First-principles data

We ran LAK on Mg6S2Se3Te [Pm] (remark: doubtful: it includes the strain energy of another functional's geometry) and found that its formation energy is -1.41 eV/atom.
When the hexagonal Na3Sb (0001) surface (18.9 Å film) is calculated with DFT-PBE, the computed smallest direct gap is 0.579 eV. Experiment gives Na3Sb (hexagonal, Na3As type, P63/mmc) a band gap of 1.1 eV (n-type).